{"compound": "Ru5Zr2MgSi2", "space_group": "P4/mbm", "method": "DFT-r2SCAN", "free-carrier plasma frequency [eV]": 2.86, "root-mean-square Fermi velocity [×10⁵ m/s]": 3.22, "ρλ [×10⁻¹⁶ Ω m²]": 22.0, "plasma frequency along the direction where it is lowest [eV]": 2.13, "maximum plasma frequency [eV]": 3.92, "resistivity × MFP along the best axis [×10⁻¹⁶ Ω m²]": 13.3}
{"compound": "CrAl3Ca4SiBO14", "space_group": "P1", "method": "r2SCAN+U", "magnetic moment at the Cr site [μ_B]": 1.47}
{"compound": "NpKRb2F6", "space_group": "P2_1/c", "method": "DFT-r2SCAN", "volume per atom [Å³/atom]": 21}
{"compound": "C9H7FO4", "space_group": "P-1", "method": "DFT-HSE06", "computed bandgap [eV]": 4.1}